Simulation summary

Compound	Space group	System	Functional	Remark	Result
tetragonal IrPd3Zn4	P4/mmm, tetragonal	-	SCAN	-	N(E) within ~0.4 eV of E_F 0.278 states/eV per atom
monoclinic Fe9Al15O32	C2/m, monoclinic	N substitutional on O (N_O) (site 11 of 12), 1 out of 32	r²SCAN+rVV10	not the ground state	N(E) within ~0.4 eV of E_F 0.218 states/eV per atom; spin polarization near the Fermi level -99.99 %; total spin moment per cell 38 μB; largest local spin magnetic moment μ_spin 3.660 μB
rhombohedral Y2Ir3Rh	R-3m, rhombohedral	-	rMS-RPBEl	-	N(E) within ~0.4 eV of E_F 0.748 states/eV per atom
tetragonal ZrPd14Sn	P4/mmm, tetragonal	neutral interstitial O atom (O_i), 32 atoms/cell	DFT-HSE06	-	N(E) within ~0.4 eV of E_F 0.581 states/eV per atom
monoclinic TiNbAl6	C2/m, monoclinic	-	revTPSS	-	N(E) within ~0.4 eV of E_F 0.328 states/eV per atom
trigonal Zr2Ta2AlC3	P3m1, trigonal	neutral Al-on-Ta antisite (Al_Ta) (site 4 of 4), 48 atoms/cell	DFT-r2SCAN	-	N(E) within ~0.4 eV of E_F 0.353 states/eV per atom
Pt4Ag5	I4/mmm	-	HISS	-	N(E) within ~0.4 eV of E_F 0.344 states/eV per atom
trigonal Pd2CuIn	P3m1, trigonal	Li substitutional on Pd (Li_Pd) (next to 3 In and 9 Pd), x_Li = 5.56%	DFT-r2SCAN	-	N(E) within ~0.4 eV of E_F 0.467 states/eV per atom
monoclinic Y5Ge2O12	C2/m, monoclinic	Se substitutional on O (Se_O) (site 3 of 4), 1 out of 24	DFT (LDA)	-	N(E) within ~0.4 eV of E_F 0.000 states/eV per atom
monoclinic Ta6MoC7	C2/m, monoclinic	Hf substitutional on Ta (Hf_Ta) (site 1 of 3), 1 out of 18	TM	-	N(E) within ~0.4 eV of E_F 0.334 states/eV per atom
Ba6O5F	C2/m	-	optPBE-vdW	-	N(E) within ~0.4 eV of E_F 0.188 states/eV per atom
Co4InSe8	I-4m2	P substituting for Se (3-fold site), 1 in 16	DFT-r2SCAN	-	N(E) within ~0.4 eV of E_F 0.434 states/eV per atom
TiAl3-type Pd3In	-	Ni substitutional on Pd (Ni_Pd) (site 1 of 2), 1 out of 24	DFT-HSE06	-	N(E) within ~0.4 eV of E_F 0.315 states/eV per atom
monoclinic Sn7Ge2Si7	P2, monoclinic	neutral Sn-on-Ge antisite (Sn_Ge), 32 atoms/cell	HISS	-	N(E) within ~0.4 eV of E_F 0.005 states/eV per atom
rhombohedral SrAu2In	R-3m, rhombohedral	-	DFT-r2SCAN	-	N(E) within ~0.4 eV of E_F 0.440 states/eV per atom
triclinic V8GaC4	P-1, triclinic	neutral vacant C site (Va_C) (site 1 of 2), 26 atoms/cell	DFT-HSE06	-	N(E) within ~0.4 eV of E_F 0.452 states/eV per atom